Simulation summary

| compound | symmetry | functional | logarithmic derivative of the magnetic moment with respect to volume | bulk modulus B [GPa] |
|---|---|---|---|---|
| rhombohedral Sc₃HfCo₈ | R3m, rhombohedral | r²SCAN | 1.59 | 147 |
| Ca3Ni2Pt7 | R-3m | r²SCAN | 3.47 | 153 |
| V2FeRuSb2 | Pm | r²SCAN | 8.38 | 116 |
| monoclinic CoIr₂Te₆ | C2/m, monoclinic | r²SCAN | 4.98 | 77.2 |
| tetragonal BaMnGa₂Ge | P4/mmm, tetragonal | r²SCAN | 1.75 | 52.9 |
| Heusler Au₂TiIn | - | r²SCAN | 8.59 | 131 |
| V2(PO4)3 | P21/c | r2SCAN+U | 0.46 | 61.0 |
| monoclinic Ba₃SrIr₂O₉ | C2/c, monoclinic | r²SCAN | 0.46 | 103 |
| trigonal TaVCSe₂ | P3m1, trigonal | r2SCAN+rVV10 | 9.08 | 52.7 |
| cubic TaFe₄Au | F-43m, cubic | r²SCAN | 1.10 | 165 |
| monoclinic VNi₄Ir | C2/m, monoclinic | r²SCAN | 10.4 | 244 |
| monoclinic Ni₂CrSe₆ | C2/m, monoclinic | r2SCAN+rVV10 | 0.44 | 41.3 |